First-principles data

[PET-OMat-S (machine-learned potential)] rhombohedral AlAs₅Ga₃In₂P (R3, #146): volume = 25.1 Å³/atom
[r²SCAN+rVV10] monoclinic IrLi₂Na₂O₄(001) (C2/m, #12), thickness t = 18.0 Å: maximum spin magnetic moment on a single atom = 0.542 μ_B